First-principles data

Crystal & Space group & Method & States at the Fermi level per eV per atom of its element (Y 4d) & States at the Fermi level per eV per atom of its element (Fe 3d) \\
\hline
Y6MgFe2 & Immm & r²SCAN & 0.98 & 0.59 \\